DFT results

Ti3InO in Cmcm by MACE-MPA-0 (machine-learned potential) -> V/N 15 Å^3/atom
orthorhombic tantalum vanadium boride TaVB3 in Cmcm, #63 by r²SCAN+SOC (remark: doubtful: it includes the strain energy of another functional's geometry) -> formation energy from the elements -0.8 eV/atom
Cs2IrCl4Br2 in I4/mmm by r2SCAN -> cell length a 7.570 angstrom, lattice parameter c 9.906 angstrom
Ba2SrInO in P4/mmm, Rb substituting for Ba, 1 in 12 by mBEEF -> average DOS within approximately ±0.4 eV of the Fermi level 0.624 states/eV per atom
(11-20) trigonal calcium tin telluride Ca2SnTe3 surface in P-3m1, #164, 6.7 Å thin film by HSE06 -> calculated band-gap energy 0.6 eV
(10-10) hexagonal potassium uranium fluoride K2UF6 surface in P-62m, #189, 11.3 Å thin film by SevenNet-0 (machine-learned potential) -> surface energy per unit area 0.3 J m-2
(1 1 0) cubic Mg-La-Ag-In compound MgLaAgIn surface in F-43m, #216, 12.9 Å thin film by HSE03+SOC (remark: doubtful: it includes the strain energy of another functional's geometry) -> surface energy per unit area 0.8 J m-2
cubic barium oxide Ba4O3 in P-43m, #215, Cs dopant on a Ba site (Cs_Ba), 1/16 substitution by r²SCAN+D4 -> ΔE_sub 1.2 eV
(1 0 0) orthorhombic Ru-Pt-Ni compound Ru3PtNi2 surface in Pmma, #51, 5.6 Å thin film by r2SCAN -> mean nearest-neighbour (NN) spacing 2.516 angstrom, film thickness (nucleus to nucleus) 3.727 angstrom, shortest interatomic contact 2.448 angstrom
monoclinic yttrium scandium thallium telluride YScTl2Te4 in P2/m, #10, neutral missing Te atom (v_Te) (next to 1 Sc, 3 Tl and 2 Y), calculated in a cell of 32 atoms by PBEsol -> calculated maximum gap around the Fermi energy 0.479 eV, calculated HOMO-LUMO energy gap ΔEHL 0.155 eV
tetragonal strontium cadmium germanide SrCd2Ge2 in I4/mmm, #139, Al dopant on a Ge site (Al_Ge), 1/10 substitution by HSE06 -> average DOS within approximately ±0.4 eV of the Fermi level 0.254 states/eV per atom
NiAs-type AlP in P63/mmc by PBEsol -> formation energy from the elements -0.4 eV/atom; vs measured: AlP (F-43m): formation enthalpy = -166.5 kJ/mol, or -0.8628 eV/atom (single crystal, 298 K)